DFT results

monoclinic (P21/c) Hf0.5Zr0.5O2 with Al on 3.12% of cation sites and H on 1.56% of anion sites, stress-free, Zr16Hf15AlO63H SQS supercell, one configuration; DFT (PBEsol); mean strain-clamped static permittivity, electronic plus ionic 19.0; smallest principal static relative permittivity, strain-clamped 15.6; intermediate principal component of the static permittivity tensor (clamped) 19.8; ε_max^S (static, largest principal value) 21.5
adsorbate-free β-Si3N4(0001), surface N atom (bonded to 3 Si, and to Si of the adsorbate; level with the adsorbate-free surface's top heavy atom) beside intact adsorbed SiMe2(NMe2)2, 0.67 nm⁻² coverage; r²SCAN ΔSCF on r²SCAN+rVV10 geometries (remark: its lab check passed, but had no case like this; the surface is metastable, as it has a lower form; at best metastable, as a reacted form is lower); N 1s BE (vs. E_vac of the adsorbate-free surface, one-point calibration to experiment) 403.53 eV; E_B(N 1s) − E_B(substrate N 1s) 0.89 eV; initial-state component of the N 1s binding energy shift with respect to the substrate line 1.00 eV; final-state (screening) contribution to the N 1s binding energy shift from the substrate line -0.11 eV
ordered In0.25Al0.75As (P-43m), Cu on the In site, chemically ordered alloy; r²SCAN with HSE06 band edges + a polaron self-interaction correction (remark: this method missed its lab check on levels); zero-phonon line energy E_ZPL for capture of an electron by the defect with charge -1 0.93 eV; reorganization energy for electron capture by the q = -1 defect 0.17 eV; average vibrational quantum for electron capture by a centre of charge -1 29 meV; Huang–Rhys factor (lower bound) for electron capture in the -1 charge state 5.8; classical barrier for electron capture by multiphonon emission at a center of charge -1 0.88 eV; full width at half maximum of the emission band at 300 K for electron capture at charge -1 0.23 eV
polar Pca2₁ ZrO2 containing La on 6.25% of cation sites together with compensating O-site vacancies on 1.56% of O sites, epitaxial constraint: polar phase (111), biaxial strain -3%, orientation of lowest energy for this phase, 1 SQS, Zr30La2O63; r2SCAN meta-GGA (remark: not checked against measurements); relative energy (polar Pca2_1 film = 0) -1.5 meV per formula unit